We ran HSE06+D3(BJ) on trigonal ReMoS$_3$Te [P3m1, no. 156] (under 6 GPa) and found that its near-Fermi-level density of states (DOS, window half-width ≈ 0.2 eV) is 0.259 states/eV per atom.
We ran WC on Ta4W2Ti3 [P-3m1] and found that its near-Fermi-level density of states (DOS, window half-width ≈ 0.2 eV) is 1.464 states/eV per atom.
We ran rMGGAC on AgInSb [Ima2] and found that its near-Fermi-level density of states (DOS, window half-width ≈ 0.2 eV) is 0.413 states/eV per atom.
When cubic Cu$_3$InC [Pm$\bar{3}$m, no. 221] is calculated with HSE06 hybrid DFT, the near-Fermi-level density of states (DOS, window half-width ≈ 0.2 eV) is 0.254 states/eV per atom.
When monoclinic Ca$_2$La$_4$CoNi$_3$ [Cm, no. 8] (+2% (001) biaxial strain, out-of-plane dimension fixed) is calculated with r²SCAN+SOC, the near-Fermi-level density of states (DOS, window half-width ≈ 0.2 eV) is 0.851 states/eV per atom, the total energy per atom referenced to zero strain is 6.551 meV per atom and the half-trace of the in-plane stress tensor (compression negative) is 1.886 GPa.
We ran r2SCAN meta-GGA on trigonal Ge$_3$Si$_2$C [P3m1, no. 156] and found that its near-Fermi-level density of states (DOS, window half-width ≈ 0.2 eV) is 0.064 states/eV per atom.
When HgTe [P63/mmc] (on the lattice of PbTe) is calculated with MS0, the near-Fermi-level density of states (DOS, window half-width ≈ 0.2 eV) is 0.605 states/eV per atom and the mean carrier speed at the Fermi energy is 4.908 10⁵ m/s.
We ran DFT (PBEsol) on trigonal Li$_2$Zn$_3$ [P$\bar{3}$m1, no. 164] and found that its near-Fermi-level density of states (DOS, window half-width ≈ 0.2 eV) is 0.381 states/eV per atom.
When MgY2ScN [P4/mmm] is calculated with AM05, the near-Fermi-level density of states (DOS, window half-width ≈ 0.2 eV) is 0.715 states/eV per atom.
When tetragonal Hf$_2$MoAg [P4/mmm, no. 123] is calculated with vdW-DF3-opt1, the near-Fermi-level density of states (DOS, window half-width ≈ 0.2 eV) is 0.798 states/eV per atom and the mean carrier speed at the Fermi energy is 4.087 10⁵ m/s.
We ran r²SCAN+SOC on tetragonal TaAgZn$_2$ [P4mm, no. 99] and found that its near-Fermi-level density of states (DOS, window half-width ≈ 0.2 eV) is 0.298 states/eV per atom and its mean carrier speed at the Fermi energy is 7.376 10⁵ m/s.
When Sc4PSe3 [Pm-3m] (+1% biaxial strain in the (111) plane) is calculated with HSE03 (remark: doubtful), the near-Fermi-level density of states (DOS, window half-width ≈ 0.2 eV) is 0.497 states/eV per atom.
We ran HSEsol on tetragonal Ti$_2$CuGe [P4/mmm, no. 123] (+0.5% equibiaxial strain in (001)) and found that its near-Fermi-level density of states (DOS, window half-width ≈ 0.2 eV) is 0.680 states/eV per atom, its mean carrier speed at the Fermi energy is 3.397 10⁵ m/s, its total energy per atom referenced to zero strain is 0.431 meV per atom and its half-trace of the in-plane stress tensor (compression negative) is 0.882 GPa.
We ran mBEEF on Mo2IrRh [Pmm2] and found that its near-Fermi-level density of states (DOS, window half-width ≈ 0.2 eV) is 0.689 states/eV per atom and its mean carrier speed at the Fermi energy is 5.409 10⁵ m/s.
When Ta8In [I4/mmm] is calculated with HSE06 hybrid DFT, the near-Fermi-level density of states (DOS, window half-width ≈ 0.2 eV) is 0.774 states/eV per atom.
When Ag5Al [P4/mmm] (+1.5% uniaxial strain along [100]) is calculated with r²SCAN+rVV10, the near-Fermi-level density of states (DOS, window half-width ≈ 0.2 eV) is 0.274 states/eV per atom.
When tetragonal ZrNb$_2$Si$_2$ [P4/mbm, no. 127] is calculated with BEEF-vdW, the near-Fermi-level density of states (DOS, window half-width ≈ 0.2 eV) is 0.270 states/eV per atom.
When MgTaN2 [I41/amd] is calculated with SG4, the near-Fermi-level density of states (DOS, window half-width ≈ 0.2 eV) is 0.215 states/eV per atom.
When Rh3Sn [P63/mmc] (on the lattice of Ni3Sn) is calculated with DFT (PBEsol) (remark: doubtful), the near-Fermi-level density of states (DOS, window half-width ≈ 0.2 eV) is 0.688 states/eV per atom.
When cubic ZrVRu$_2$ [Fm$\bar{3}$m, no. 225] is calculated with AM05, the near-Fermi-level density of states (DOS, window half-width ≈ 0.2 eV) is 1.212 states/eV per atom and the mean carrier speed at the Fermi energy is 2.419 10⁵ m/s.
When cubic Ba$_2$ZrTaO$_6$ [Fm$\bar{3}$m, no. 225] (using the Ba$_2$TiTaO$_6$ cell parameters) is calculated with DFT (PBEsol), the near-Fermi-level density of states (DOS, window half-width ≈ 0.2 eV) is 0.172 states/eV per atom.
When HfPdZn4 [P6/mmm] is calculated with MS2, the near-Fermi-level density of states (DOS, window half-width ≈ 0.2 eV) is 0.283 states/eV per atom.
We ran DFT (PBEsol) on hexagonal W$_4$NiGaC$_2$ [P$\bar{6}$m2, no. 187] (using the V$_4$NiGaC$_2$ cell parameters) and found that its near-Fermi-level density of states (DOS, window half-width ≈ 0.2 eV) is 0.733 states/eV per atom.
We ran r²SCAN+SOC on trigonal Mg$_2$Y$_2$LuIn [P$\bar{3}$m1, no. 164] and found that its near-Fermi-level density of states (DOS, window half-width ≈ 0.2 eV) is 0.718 states/eV per atom.
We ran N12 on PtIrNi2Si2 [P3m1] (remark: doubtful: it relaxed to a cell whose proportions differ from the given one's by over 8%) and found that its near-Fermi-level density of states (DOS, window half-width ≈ 0.2 eV) is 0.465 states/eV per atom.
When SnGe2 [P-3m1] (-1% biaxial strain in the (0001) plane) is calculated with DFT-LDA, the near-Fermi-level density of states (DOS, window half-width ≈ 0.2 eV) is 0.033 states/eV per atom, the total energy per atom referenced to zero strain is 2.295 meV per atom and the half-trace of the in-plane stress tensor (compression negative) is -1.474 GPa.
When rhombohedral Ca$_2$Rh$_3$As [R$\bar{3}$m, no. 166] (-0.5% equibiaxial strain in (0001)) is calculated with mBEEF, the near-Fermi-level density of states (DOS, window half-width ≈ 0.2 eV) is 0.471 states/eV per atom, the total energy per atom referenced to zero strain is 0.746 meV per atom and the half-trace of the in-plane stress tensor (compression negative) is -1.139 GPa.
We ran MS-B86bl on tetragonal TaRu$_3$Ga$_2$ [P4/mmm, no. 123] (remark: doubtful) and found that its near-Fermi-level density of states (DOS, window half-width ≈ 0.2 eV) is 0.345 states/eV per atom.
When HfNb2VC4 [I4/mmm] is calculated with DFT (PBEsol), the near-Fermi-level density of states (DOS, window half-width ≈ 0.2 eV) is 0.394 states/eV per atom, the Voigt–Reuss–Hill shear modulus is 204.3 GPa, the E$_{Hill}$ is 498.7 GPa, the c$_{11}$ is 644.0 GPa, the c$_{12}$ is 119.9 GPa and the c$_{13}$ is 122.0 GPa.
When tetragonal NiCu$_2$ [I4/mmm, no. 139] (-1.6% axial strain in the [110] direction) is calculated with optPBE-vdW, the near-Fermi-level density of states (DOS, window half-width ≈ 0.2 eV) is 0.678 states/eV per atom, the mean carrier speed at the Fermi energy is 4.433 10⁵ m/s, the total energy per atom referenced to zero strain is 0.767 meV per atom and the uniaxial stress (+ tensile, − compressive) is -1.275 GPa.
We ran optB88-vdW on cubic RhCuAl$_2$ [Fm$\bar{3}$m, no. 225] and found that its near-Fermi-level density of states (DOS, window half-width ≈ 0.2 eV) is 0.354 states/eV per atom and its mean carrier speed at the Fermi energy is 8.580 10⁵ m/s.
When tetragonal ordered Hf$_{0.5}$Zr$_{1.5}$Zn [P4mm, no. 99] (using the HfZr$_3$Cu$_2$ cell parameters) is calculated with r2SCAN meta-GGA, the near-Fermi-level density of states (DOS, window half-width ≈ 0.2 eV) is 0.856 states/eV per atom.